First-principles data

RuAl(110) slab, initially bare, with O surface coverage of 12.0 atoms per square nanometre, reaction H2O(g) → O(surface) + H2(g), 1.00 nm^2 surface supercell by rev-vdW-DF2//r2SCAN+rVV10 (remark: r2SCAN+rVV10 missed its lab check; a rebuilt layer, which a real surface needn't reach; r2SCAN+rVV10's magnetism here may be an artefact) => ΔE_r averaged over coverage from 0 to this value -1.30 eV
ZrN(100) slab, initially bare, with Cl surface coverage of 7.2 atoms per square nanometre, reaction HCl(g) → Cl(surface) + 1/2 H2(g), 0.84 nm^2 surface supercell by r2SCAN+rVV10 (remark: not checked against measurements) => ΔE_r averaged over coverage from 0 to this value -2.13 eV
initially clean Rh(100) after adsorption of 0.9 N atoms per nm², reaction 1/2 N2(g) → N(surface), 1.15 nm^2 surface supercell by rev-vdW-DF2//r2SCAN+rVV10 (remark: r2SCAN+rVV10 missed its lab check) => ΔE_r averaged over coverage from 0 to this value -0.59 eV
InP(110) slab, initially bare, with Br surface coverage of 5.4 atoms per square nanometre, reaction HBr(g) → Br(surface) + 1/2 H2(g), 1.47 nm^2 surface supercell by HSE06//r2SCAN+rVV10 (remark: r2SCAN+rVV10 missed its lab check on metals; a rebuilt layer, which a real surface needn't reach) => ΔE_r averaged over coverage from 0 to this value -0.94 eV
rearranged form of hydroxylated tetragonal SrTiO3(001), SrO-ended, with OH that bridge two Sr and lattice OH, after adsorbing 0.8 HCl per nm², reaction HCl(g) → HCl(surface, split or whole), 1.21 nm² cell by (RPA+rSE)@PBEsol//r2SCAN+rVV10 (remark: not checked against measurements; a rebuilt layer, which a real surface needn't reach; rSE may overbind here) => ΔE_r averaged over coverage from 0 to this value -1.91 eV
asymmetric-dimer Si0.5Ge0.5(100)-p(2×2) dosed from the pristine state to 9.8 adsorbed Br per nm², reaction Br(g) → Br(surface), 1.23 nm^2 surface supercell by r2SCAN+rVV10 (remark: this method missed its lab check on metals; a rebuilt layer, which a real surface needn't reach; one random arrangement of the alloy) => ΔE_r averaged over coverage from 0 to this value -2.97 eV
Br-exchanged Ge(100)-(2×1):H (one H per dimer atom) with 6.3 H per nm² converted to Br, reaction H(surface) + HBr(g) → Br(surface) + H2(g), 1.28 nm^2 surface supercell by r2SCAN+rVV10 (remark: this method missed its lab check on metals) => ΔE_r averaged over coverage from 0 to this value -0.81 eV, average reaction energy from 4.7 per nm² to this coverage -0.73 eV
GaN (0001) face bearing NH3 on one in four first-layer Ga atoms and NH2 on all the others, once Br has displaced 2.9 NH2/nm², reaction NH2(surface) + HBr(g) → Br(surface) + NH3(g), 1.05 nm^2 surface supercell by HSE06//r2SCAN+rVV10 (remark: not checked against measurements; a rebuilt layer, which a real surface needn't reach; the polar slab has an unscreened field) => ΔE_r averaged over coverage from 0 to this value -1.20 eV, average reaction energy from 1.0 per nm² to this coverage -1.17 eV
4H-SiC(000-1) surface with every top-layer C capped by one H, after 9.2 H per nm² are exchanged for I, reaction H(surface) + 1/2 I2(g) → I(surface) + 1/2 H2(g), 0.98 nm^2 surface supercell by HSE06//r2SCAN+rVV10 (remark: r2SCAN+rVV10 missed its lab check on metals; on the hexagonally stacked one of this polytype's two terraces; this coverage is unstable against its neighbours, or a lower structure was missed) => ΔE_r averaged over coverage from 0 to this value 1.97 eV
originally unterminated anatase TiO2(001) in which 7.0 oxygen atoms per nm² have each been exchanged for 2 fluorine, reaction O(surface) + F2(g) → 2 F(surface) + 1/2 O2(g), 1.28 nm^2 surface supercell by RPBE//r2SCAN+rVV10 (remark: not checked against measurements; the starting surface has a lower form) => ΔE_r averaged over coverage from 0 to this value -4.42 eV
β-Si3N4(10-10) with 1.5 HBr/nm² adsorbed on the bare surface, reaction HBr(g) → HBr(surface, split or whole), 1.32 nm^2 surface supercell by RPBE//r2SCAN+rVV10 (remark: not checked against measurements; a rebuilt layer, which a real surface needn't reach) => ΔE_r averaged over coverage from 0 to this value -3.67 eV, average reaction energy from 0.8 per nm² to this coverage -3.77 eV
GaAs(110) slab, initially bare, with Cl surface coverage of 3.0 atoms per square nanometre, reaction Cl(g) → Cl(surface), 1.35 nm^2 surface supercell by HSE06//r2SCAN+rVV10 (remark: r2SCAN+rVV10 missed its lab check on metals; a rebuilt layer, which a real surface needn't reach) => ΔE_r averaged over coverage from 0 to this value -3.10 eV
AlN(10-10) slab, initially bare, with Cl surface coverage of 8.6 atoms per square nanometre, reaction 1/2 Cl2(g) → Cl(surface), 0.93 nm^2 surface supercell by rev-vdW-DF2//r2SCAN+rVV10 (remark: not checked against measurements; a rebuilt layer, which a real surface needn't reach) => ΔE_r averaged over coverage from 0 to this value -1.81 eV, average reaction energy from 6.5 per nm² to this coverage -0.76 eV
initially bare Ir(111), after adsorbing 3.9 O per nm², reaction H2O(g) → O(surface) + H2(g), 0.76 nm² cell by RPBE//r2SCAN+rVV10 (remark: r2SCAN+rVV10 missed its lab check) => ΔE_r averaged over coverage from 0 to this value 0.97 eV
reconstructed C54 TiSi2(001) slab with 7.7 N per nm² adsorbed, reaction N(g) → N(surface), 1.57 nm^2 surface supercell by RPBE//r2SCAN+rVV10 (remark: not checked against measurements; a rebuilt layer, which a real surface needn't reach) => ΔE_r averaged over coverage from 0 to this value -6.00 eV
Si–Co–Si-terminated CoSi2(111) dosed from the pristine state to 24.6 adsorbed O per nm², reaction H2O(g) → O(surface) + H2(g), 1.10 nm^2 surface supercell by r2SCAN+rVV10 (remark: not checked against measurements; a rebuilt layer, which a real surface needn't reach; the slab may be too thin) => ΔE_r averaged over coverage from 0 to this value -1.71 eV
(100) face of cubic TaN carrying 10.4 adsorbed oxygen atoms per nm², with no adsorbates beforehand, reaction H2O(g) → O(surface) + H2(g), 0.77 nm^2 surface supercell by RPBE//r2SCAN+rVV10 (remark: not checked against measurements; a lower structure may exist; a rebuilt layer, which a real surface needn't reach; r2SCAN+rVV10's magnetism here may be an artefact; the slab may be too thin; the starting surface has a lower form) => ΔE_r averaged over coverage from 0 to this value -1.61 eV
initially bare Si(111), with adatoms and rest atoms (2×2), after adsorbing 11.7 Br per nm², reaction Br(g) → Br(surface), 1.53 nm² cell by rev-vdW-DF2//r2SCAN+rVV10 (remark: r2SCAN+rVV10 missed its lab check on metals; a rebuilt layer, which a real surface needn't reach; this coverage is unstable against its neighbours, or a lower structure was missed) => ΔE_r averaged over coverage from 0 to this value -2.88 eV
initially bare bixbyite Y2O3(111) after replacing 3.1 O per nm² with S, reaction O(surface) + H2S(g) → S(surface) + H2O(g), 1.94 nm^2 surface supercell by r2SCAN+rVV10 (remark: not checked against measurements) => ΔE_r averaged over coverage from 0 to this value -0.07 eV, average reaction energy from 1.5 per nm² to this coverage 0.10 eV
diamond(100)-(2×1), with one H on each dimer atom, after adsorbing 1.0 O per nm², reaction 1/2 O2(g) → O(surface), 1.01 nm² cell by HSE06//r2SCAN+rVV10 (remark: r2SCAN+rVV10 missed its lab check on metals; a rebuilt layer, which a real surface needn't reach) => ΔE_r averaged over coverage from 0 to this value -1.58 eV
GeO2(110) (rutile, initially clean) following 1:2 O-to-Cl exchange of 0.9 O/nm², reaction O(surface) + 2 HCl(g) → 2 Cl(surface) + H2O(g), 1.07 nm^2 surface supercell by r2SCAN+rVV10 (remark: not checked against measurements; sensitive to the slab's thickness) => ΔE_r averaged over coverage from 0 to this value -1.26 eV
initially clean Au(100) after adsorption of 0.7 Cl atoms per nm², reaction Cl(g) → Cl(surface), 1.34 nm^2 surface supercell by rev-vdW-DF2//r2SCAN+rVV10 (remark: r2SCAN+rVV10 missed its lab check) => ΔE_r averaged over coverage from 0 to this value -2.72 eV
initially clean Ag(111) after adsorption of 3.5 F atoms per nm², reaction F(g) → F(surface), 0.86 nm^2 surface supercell by r2SCAN+rVV10 (remark: this method missed its lab check) => ΔE_r averaged over coverage from 0 to this value -3.76 eV
structurally rearranged, initially clean (001) face of monoclinic ZrO2 that has adsorbed 2.8 HCl molecules per square nanometer, reaction HCl(g) → HCl(surface, split or whole), 1.07 nm^2 surface supercell by r2SCAN+rVV10 (remark: not checked against measurements; a rebuilt layer, which a real surface needn't reach) => ΔE_r averaged over coverage from 0 to this value -2.18 eV, average reaction energy from 0.9 per nm² to this coverage -1.84 eV
initially clean Pd(111) after adsorption of 1.3 O atoms per nm², reaction H2O(g) → O(surface) + H2(g), 0.79 nm^2 surface supercell by rev-vdW-DF2//r2SCAN+rVV10 (remark: r2SCAN+rVV10 missed its lab check; its electronic state is in doubt; r2SCAN+rVV10's magnetism here may be an artefact) => ΔE_r averaged over coverage from 0 to this value 1.02 eV
initially clean Ru(10-10) after adsorption of 2.2 N atoms per nm², reaction N(g) → N(surface), 0.92 nm^2 surface supercell by r2SCAN+rVV10 (remark: this method missed its lab check; r2SCAN+rVV10's magnetism here may be an artefact) => ΔE_r averaged over coverage from 0 to this value -5.59 eV
Cl/O/W(110) (7.1 Cl nm⁻² adsorbed after ½ ML O in threefold hollows with 2×1 order), reaction Cl(g) → Cl(surface), 1.13 nm^2 surface supercell by r2SCAN+rVV10 (remark: this method missed its lab check; a rebuilt layer, which a real surface needn't reach) => ΔE_r averaged over coverage from 0 to this value -3.50 eV
initially clean Ta(110) after adsorption of 19.6 O atoms per nm², reaction H2O(g) → O(surface) + H2(g), 0.92 nm^2 surface supercell by rev-vdW-DF2//r2SCAN+rVV10 (remark: r2SCAN+rVV10 missed its lab check; a rebuilt layer, which a real surface needn't reach) => ΔE_r averaged over coverage from 0 to this value -2.19 eV
reconstructed, F-bearing fluorinated wurtzite ZnO(10-10) after substitution of F for O (1.5 O sites per nm², 2 F per site), reaction O(surface) + 2 HF(g) → 2 F(surface) + H2O(g), 1.34 nm^2 surface supercell by HSE06//r2SCAN+rVV10 (remark: not checked against measurements; a rebuilt layer, which a real surface needn't reach) => ΔE_r averaged over coverage from 0 to this value -0.28 eV, average reaction energy from 0.7 per nm² to this coverage 0.09 eV
initially bare α-Al2O3(1-102), after replacing 0.8 O per nm² by S, reaction O(surface) + H2S(g) → S(surface) + H2O(g), 1.22 nm^2 surface supercell by r2SCAN+rVV10 (remark: not checked against measurements) => ΔE_r averaged over coverage from 0 to this value 0.63 eV